1. layered hexagonal (held flat) AlN with Ca on 8.33% of the cation sites and Zr on 8.33% of the cation sites, clamped to the wurtzite phase's (0001) plane at -2% biaxial strain, one quasi-random Al40Ca4Zr4N48 cell: r2SCAN+rVV10 average Bader charge per Al atom 2.51 e, average Bader charge per Ca atom 1.35 e, average Bader charge per Zr atom 2.31 e, average Bader charge per N atom -2.40 e